crystal, space group, system, theory, remark, result, measured
zinc-blende ZnS, -, "migration of the lanthanum interstitial, q = +3", HSE, this method missed its lab check, migration barrier (in all three dimensions) 0.91 eV, -
Sc2O3, Ia-3, "Ga migration by the interstitial mechanism, bixbyite, charge +1", r²SCAN, -, migration barrier (in all three dimensions) 1.10 eV, -
diamond-cubic Si, -, "boron–vacancy pair moving on the silicon sublattice, q = 0, unpaired electrons: 1", RPA+ on HSE06's orbitals, The program warned of gap_may_close and lost_moment; this method missed its lab check, migration barrier (in all three dimensions) 2.36 eV, -
corundum Al₂O₃, No. 167, "migration of the vanadium interstitial, q = +2, unpaired electrons: 3", HSE, -, migration barrier (along [0 0 1]) 3.35 eV, -
β-Ga₂O₃, No. 12, "migration of the vanadium interstitial, q = +3, unpaired electrons: 2", HSE, "In r2SCAN a form with the displaced host atom further from the guest, or the host further rearranged, lies up to 0.2 eV below the lowest compact form", migration barrier (along [0 0 1]) 0.72 eV, -
rhombohedral AlLaO₃, No. 167, "migration of the silver interstitial, q = +2, unpaired electrons: 1", HSE, -, migration barrier (in all three dimensions) 1.72 eV, -
bcc Mo, No. 229, ruthenium–vacancy pair moving on the molybdenum sublattice, r²SCAN, -, migration barrier (in all three dimensions) 1.34 eV; top of the highest hop in which the guest moves 1.23 eV; activation energy of diffusion 3.99 eV; vacancy formation energy 3.07 eV; solute-vacancy binding energy (positive if they attract) 0.42 eV, -
Y3Al5O12, -, "B migration by the interstitial mechanism, garnet, charge +3", r²SCAN, this method missed its lab check, migration barrier (in all three dimensions) 1.27 eV, -
HfZrO4, P-4m2, "O migration by the vacancy mechanism, charge: -2, path: the easiest", HSE06 on a learned potential's paths, -, migration barrier 0.19 eV, -
bixbyite In₂O₃, No. 206, "migration of the hydrogen interstitial, q = +1", HSE, -, migration barrier (in all three dimensions) 0.81 eV, -
zircon-type HfSiO₄, No. 141, "carbon–vacancy pair moving on the oxygen sublattice, q = 0", r²SCAN, "In r2SCAN a form with the empty site further from the guest, or the host further rearranged, lies up to 0.8 eV below the lowest compact form", migration barrier (along [1 0 0]) 1.94 eV; upper bound on the migration barrier (in all three dimensions) 2.22 eV, -
GaN, -, "Zr migration by the interstitial mechanism, wurtzite, charge +2", r²SCAN, this method missed its lab check, migration barrier (within the (0 0 1) plane) 1.77 eV, -
cuprite Cu₂O, -, "migration of the nitrogen interstitial, q = +1, unpaired electrons: 2", HSE, "In earlier runs, with structures that HSE06 relaxed itself, its barrier was 1.04 eV, so r2SCAN's may not suit this or the later methods; this method missed its lab check", migration barrier (in all three dimensions) 1.15 eV, -
chalcopyrite CdGeP₂, No. 122, "migration of the cadmium interstitial, ion charge: 2, path: the easiest", r2SCAN on a learned potential's paths, -, migration barrier 0.22 eV, -
fcc Cu, No. 225, gold–vacancy pair moving on the copper sublattice, r²SCAN, -, migration barrier (in all three dimensions) 0.80 eV; top of the highest hop in which the guest moves 0.80 eV; activation energy of diffusion 1.80 eV; vacancy formation energy 1.18 eV; solute-vacancy binding energy (positive if they attract) 0.18 eV, "Cu (Fm-3m): activation energy of diffusion 49.7 kcal/mol, or 2.16 eV (single crystal, for Au, radioactive tracer)"
rutile TiO₂, No. 136, "scandium–vacancy pair moving on the titanium sublattice, q = -5", r²SCAN, "The guest and the vacancy have formal charges of one sign, so they may repel, and be kept together only by the definition", migration barrier (in all three dimensions) 1.94 eV; top of the highest hop in which the guest moves 1.94 eV, -
zinc-blende BAs, -, "migration of the chromium interstitial, q = +1, unpaired electrons: 5", r²SCAN, this method missed its lab check, migration barrier (in all three dimensions) 1.71 eV, -
AlB2-type TiB2, P6/mmm, "B migration by the vacancy mechanism, path: the easiest", r2SCAN on a learned potential's paths, -, migration barrier 1.63 eV, -
MoS2, -, "Li migration by the interstitial mechanism, bulk 2H, charge +1", HSE, this method missed its lab check, migration barrier (within the (0 0 1) plane) 0.45 eV, -
zinc-blende InP, -, "migration of the silicon interstitial, q = +2", HSE, -, migration barrier (in all three dimensions) 1.30 eV, -
zircon-type ZrSiO₄, No. 141, "migration of the arsenic interstitial, q = -1", r²SCAN, -, migration barrier (along [0 0 1]) 0.60 eV; upper bound on the migration barrier (in all three dimensions) 1.32 eV, -
4H-SiC, No. 186, "migration of the platinum interstitial, q = 0", HSE, -, migration barrier (within the (0 0 1) plane) 0.85 eV, -
Ba₅Sb₃F, No. 140, "fluorine diffusion via vacancies, ion charge: -1, path: the easiest", r2SCAN+rVV10 on a learned potential's paths, -, migration barrier 2.11 eV, -
anti-ThCr2Si2-type BiLa₂O₂, -, "oxygen diffusion via vacancies, path: the easiest", r2SCAN on a learned potential's paths, -, migration barrier 0.93 eV, -